Calculated properties

CON2S2 (C2/c); r2SCAN+D4; density ρ 2.00 g/cm³; energy relative to competing phases 379 meV/atom
lithium aluminum phosphide (Li3AlP2) (Ibam); DFT-r2SCAN; electronic part of the relative permittivity at the r²SCAN level 6.21
α-Na2MgPb; DFT-r2SCAN; density ρ 4.05 g/cm³; atomisation energy per atom 1.92 eV/atom; N(E_F) 0.02 per eV per atom
Na2AgPO4 (I-4); DFT-HSE06; calculated E_g^dir 4.23 eV
Cr2GeO4F2 (P42/mnm); DFT-PBE; maximum magnetic moment on an individual atom 2.23 Bohr magnetons; saturation magnetic polarisation J_s 0.00 T; E(lowest non-FM order) − E(FM) -31.6 meV per magnetic atom
lithiated spinel LiVO2; r2SCAN+rVV10; net spin moment 0.0 μB per atom
mercury tantalum sulfide (HgTa2S6) (C2/m); DFT-r2SCAN; density ρ 6.81 g/cm³; energy relative to competing phases 20 meV/atom; atomisation energy per atom 4.64 eV/atom
thulium iridium boride (TmIr3B) (Pm-3m); DFT-PBE; shear modulus μ 113.1 GPa; elastic modulus 291 GPa
vanadium gallium nitride (V3GaN) (Cmcm), spin-restricted; DFT-r2SCAN; mean atomic volume 12 Å³/atom
uranium zirconium nitride (U3ZrN4) (Pm-3m); DFT-r2SCAN; mean atomic volume 14 Å³/atom
Tl2PdPtF6 (Fm-3m); DFT-PBE; maximum magnetic moment on an individual atom 0.56 Bohr magnetons; saturation magnetic polarisation J_s 0.00 T; modulus of the electron spin polarization P(E_F) 80 %
ilmenite sodium metaantimonate (R-3); DFT-PBEsol; density ρ 4.87 g/cm³; vs experiment: density = 4.8 g/cm³ (powder, commercial grade, about 95% pure)